Calculated properties

SiC (P6₃mc), interstitial O at the core of the basal 90° Shockley partial dislocation with Si core atoms, 4H polytype, Burgers vector 1/3⟨1-100⟩, line along ⟨11-20⟩, glide plane (0001), core structure: glide set, with the double-period reconstruction, one defect per 12.3 Å of line
functional: HSE06 on r2SCAN geometries
remark: not checked against measurements
thermodynamically stable defect charge state at the core, midgap Fermi level: 0.00 e
lowest-formation-energy charge state in the bulk crystal, E_F at midgap: 0.00 e
+2/0 charge-state transition energy at the dislocation core, referenced to the bulk valence band edge: 0.99 eV
charge transition level ε(0/-2) in the bulk, relative to the VBM: 2.50 eV

GaP (F4̄3m), silicon replacing gallium at the phosphorus core of the Lomer edge dislocation, Burgers vector 1/2⟨110⟩, line along ⟨110⟩, glide plane (001), core structure: 5/7 ring, one defect per 15.4 Å of line
functional: HSE06 on r2SCAN geometries
remark: not checked against measurements; the crystal between the cell's cores is strongly sheared
thermodynamically stable defect charge state at the core, midgap Fermi level: 1 e
lowest-formation-energy charge state in the bulk crystal, E_F at midgap: 1 e

GaAs (F4̄3m), Li interstitial at the Ga core of the perfect 60° dislocation, Burgers vector 1/2⟨110⟩, line along ⟨110⟩, glide plane (111), core structure: glide set, with a 5/7 ring and a single period, one defect per 16.0 Å of line
functional: HSE06 on r2SCAN geometries
remark: not checked against measurements
thermodynamically stable defect charge state at the core, midgap Fermi level: 1 e
lowest-formation-energy charge state in the bulk crystal, E_F at midgap: 1 e

excess Ta atom in non-crystalline In₂O₃, Fermi level at mid-gap
functional: r2SCAN+rVV10 on r2SCAN geometries
remark: not checked against measurements; a learned potential made the glass; the cell was lower at charge +3 and +4, which isn't counted
most stable charge state: 5 e

GaN (P63mc), Cu on Ga's site at the threading screw (c-type) dislocation, Burgers vector [0001], line along [0001], lowest core structure found, one defect per 10.4 Å of line
functional: HSE06 on r2SCAN geometries
remark: not checked against measurements
thermodynamically stable defect charge state at the core, midgap Fermi level: 1 e
lowest-formation-energy charge state in the bulk crystal, E_F at midgap: -1 e
+1/0 charge-state transition energy at the dislocation core, referenced to the bulk valence band edge: 1.81 eV
0/-2 charge-state transition energy at the dislocation core, referenced to the bulk valence band edge: 2.75 eV
charge transition level ε(+1/0) in the bulk, relative to the VBM: 0.30 eV
charge transition level ε(0/-1) in the bulk, relative to the VBM: 0.99 eV

InP (F-43m), Te on P's site at the In core of the 30° Shockley partial, Burgers vector 1/6⟨112⟩, line along ⟨110⟩, glide plane (111), core structure: glide set, with its core atoms paired along the line, one defect per 16.7 Å of line
functional: HSE06 on r2SCAN geometries
remark: not checked against measurements
lowest-formation-energy charge state in the dislocation core, E_F − E_V = 65% of E_g: 1 e
stable q (bulk site, E_F 65% of the way from VBM to CBM): 1 e

excess Ir atom in non-crystalline Al₂SiO₅, Fermi level at mid-gap
functional: DD-PBE0 on r2SCAN geometries
remark: not checked against measurements; a learned potential made the glass
most stable charge state: 1 e

AlN (P6₃mc), germanium on the aluminum site at the undissociated basal-plane screw dislocation, Burgers vector 1/3⟨11-20⟩, line along ⟨11-20⟩, core structure: shuffle set, in the middle of a six-membered ring, one defect per 12.4 Å of line
functional: HSE06 on r2SCAN geometries
remark: not checked against measurements
thermodynamically stable defect charge state at the core, midgap Fermi level: 1 e
lowest-formation-energy charge state in the bulk crystal, E_F at midgap: 1 e
+1/-1 charge-state transition energy at the dislocation core, referenced to the bulk valence band edge: 3.76 eV
charge transition level ε(+1/-1) in the bulk, relative to the VBM: 4.76 eV

an extra Sn atom in amorphous Ta2O5, Fermi level at mid-gap
functional: r2SCAN
remark: not checked against measurements; a learned potential made the glass
most stable charge state: 2 e

extra Co atom in organosilicate glass (SiCOH) with one methyl group to three Si, Fermi level at mid-gap
functional: r2SCAN+rVV10 on r2SCAN geometries
remark: not checked against measurements; the glass is a bond-switching model; a higher charge may be more stable
most stable charge state: 1 e

an extra Zn atom in amorphous La2O3, Fermi level at mid-gap
functional: DD-PBE0 on r2SCAN geometries
remark: not checked against measurements; a learned potential made the glass
most stable charge state: 2 e

single W impurity in hydrogenated a-SiC with 42% H, Fermi level at mid-gap
functional: PBEsol on r2SCAN geometries
remark: not checked against measurements; the glass is a bond-switching model; no lower charge was tried
most stable charge state: 0.00 e